Computed values

Ba3CaZn2N2Sb2 (Pm, No. 6)
functional: MACE-MPA-0 (machine-learned potential)
polycrystalline shear wave velocity: 1.690 km s⁻¹
θD from the mean sound velocity: 187.4 K

HfPTe (C2/m, No. 12), neutral phosphorus self-interstitial, 30-atom supercell
functional: r²SCAN+SOC
DOS within ~0.4 eV of EF: 0.236 states/eV per atom

Ti2FePtSb2 (I-42d, No. 122)
functional: hybrid DFT (HSE06)
unit-cell parameter a: 6.015 Å
cell parameter along the c axis: 11.88 Å
crystallographic density Dx: 9.117 g/cm3
⟨dNN⟩: 2.556 Å
average distance from Pt to its 8 nearest neighbors: 2.653 Å

stannite-type silver zinc tin sulfide, ruthenium-for-silver substitution, substituted fraction x = 1/10
functional: DFT (PBEsol)
remark: doubtful
total spin moment per cell: 0.190 μB
max. atomic spin moment ms: 0.065 μB

Ti3IrCo2 (P4/mmm, No. 123)
functional: hybrid DFT (HSE06)
computed VBM–CBM gap: 0.0 eV

PtCu2, film, in (001) orientation,, around 11 angstroms thick, outermost copper swapped out for nickel
functional: DFT (PBEsol)
DOS within ~0.2 eV of EF: 1.198 states/eV per atom
spin polarization near EF: -54.10 %
max. atomic spin moment ms: 0.570 μB

ordered Ta0.5Nb0.5W3 (Cmmm, No. 65), neutral antisite tantalum on the niobium sublattice, 32-atom supercell
functional: DFT (PBEsol)
DOS within ~0.4 eV of EF: 0.415 states/eV per atom

chalcopyrite Ga0.5Al0.5As, (110) slab, 10.0 Å thin film
functional: hybrid DFT (HSE06)
computed VBM–CBM gap: 1.4 eV

K2CdGeO4 (I-4, No. 82), (100) slab, 8.8 Å thin film
functional: DFT (r2SCAN)
ionization energy: 5.8 eV

ordered Hf0.5Ti0.5C (Pmmn, No. 59)
functional: r²SCAN+rVV10
remark: doubtful: it includes the strain energy of another functional's geometry
formation energy: -1.1 eV per atom

lithium niobite (LiNbO2), nickel-for-lithium substitution, substituted fraction x = 1/8
functional: PBEsol+SOC
total spin moment per cell: 0.995 μB
max. atomic spin moment ms: 0.955 μB
largest absolute orbital contribution to an atom's magnetic moment: 0.124 μB

Ge2SeTe (Pmc21), sheet, 1 layer
functional: rev-vdW-DF2
E_vac − E_CBM: 3.7 eV

Ti2TaSb (P4/mmm, No. 123), (110) slab, 7.3 Å thin film
functional: DFT (r2SCAN)
⟨dNN⟩: 2.785 Å
slab thickness between the outermost nuclei: 5.654 Å
minimum interatomic distance: 2.729 Å

InAl4AsSbP3 (Cm)
functional: r²SCAN+D3(BJ)
remark: doubtful: it includes the strain energy of another functional's geometry
mixing enthalpy with respect to Imm2 InAl4AsSb4 and Imm2 InAl4AsP4: 32.38 meV per atom

Ba2SrCaBi2 (P-4m2)
functional: DFT-LDA
computed VBM–CBM gap: 0.0 eV

HfV2P (Cmcm), (100) surface, 6.7 Å film
functional: DFT (r2SCAN)
DOS within ~0.2 eV of EF: 0.880 states/eV per atom

CsCuF3 (I4/mcm, No. 140)
functional: DFT (r2SCAN)
unit-cell parameter a: 6.472 Å
cell parameter along the c axis: 7.842 Å

PdCu2In (P4/mmm, No. 123), cobalt-for-copper substitution, substituted fraction x = 1/16
functional: DFT (r2SCAN)
substitutional energy: 0.5 eV

YRh3B2 (P6/mmm, No. 191), nitrogen-for-boron substitution, substituted fraction x = 1/12
functional: vdW-DF
DOS within ~0.4 eV of EF: 0.389 states/eV per atom

SrV2O6 (C2/m)
functional: DFT (r2SCAN)
unit-cell parameter a: 9.293 Å
cell parameter along the b axis: 3.635 Å
cell parameter along the c axis: 7.394 Å
crystallographic density Dx: 4.026 g/cm3
⟨dNN⟩: 1.802 Å
β (conventional cell): 109.4 deg

SrAuP (I-4m2, No. 119), (100) slab, 8.6 Å thin film
functional: DFT (PBEsol)
workfunction: 3.2 eV

Ag3Cu (P63/mmc), (10-10) surface, 9.7 Å film
functional: DFT (r2SCAN)
⟨dNN⟩: 2.762 Å
slab thickness between the outermost nuclei: 8.026 Å
minimum interatomic distance: 2.748 Å

Hf3Rh2CuGaAl2 (Amm2, No. 38), (010) slab, 18.5 Å thin film
functional: PET-OMAD-S (machine-learned potential)
surface energy σ: 2.1 J m⁻²

Ta2NbMo3 (P4/mmm, No. 123), neutral missing tantalum atom, 24-atom supercell, referenced to the pure elements
functional: hybrid DFT (HSE06)
remark: doubtful: it includes the strain energy of another functional's geometry
E_f: 5.5 eV